Simulation summary

Formula, Symmetry, System, Theory, Remark, Result
Rb5AgSOTe, "P4mm, No. 99", -, GW (G0W0 from HSE06), -, calculated band gap 3.3 eV
AlB2N2P, "I-4m2, No. 119", +3% uniaxial deformation along [001], MS2, -, "energy relative to the unstrained cell 8.865 meV/atom; uniaxial stress, positive in tension 10.54 GPa"
Sc3AlN4, Pm-3m, -, vdW-DF-C09, -, calculated smallest direct gap 0.336 eV
In2AlNSb2, "P3m1, No. 156", -, r2SCAN, -, formation energy 0.0 eV per atom
AgInSe2, "R-3m, No. 166", -1.5% uniaxial deformation along [1-100], LDA, -, "density of states within about 0.2 eV of the Fermi level 0.362 states/eV per atom; mean Fermi velocity 4.230 10⁵ m/s; energy relative to the unstrained cell 1.164 meV/atom; uniaxial stress, positive in tension -1.180 GPa"
Pb4Cd2Se5Te, "P-3m1, No. 164", "+1.5% equibiaxial strain in (0001), other strain components zero", PBEsol, without LO-TO splitting, highest zone-center phonon 145 cm⁻¹
In2GaP3, "P3m1, No. 156", "-2.25% equibiaxial strain in (0001), other strain components zero", r2SCAN, -, mean distance to the nearest neighbour 2.421 Å; shortest distance from Ga to its first shell of neighbours 2.334 Å; longest distance from Ga to its first shell of neighbours 2.407 Å
Te2O2I7Br, "P1, No. 1", -, LDA, doubtful, hole mass (harmonic mean over directions) 0.741 m_e
Ta2MoRh, "P4/mmm, No. 123", -, HSE06, -, density of states within about 0.2 eV of the Fermi level 0.543 states/eV per atom; mean Fermi velocity 4.938 10⁵ m/s; shear modulus (Hill average) 89.59 GPa; Young's modulus (Hill average) 240.4 GPa; elastic constant C11 385.7 GPa; elastic constant C12 213.4 GPa
β-SrBr2, Fm-3m, -, HSE06, -, calculated band gap 5.3 eV
Lu2In2GaN5, "R-3m, No. 166", -, r2SCAN, -, formation energy -0.8 eV per atom
Ta5MoCN5, "P3m1, No. 156", -, SevenNet-0 (machine-learned potential), -, bulk modulus 314 GPa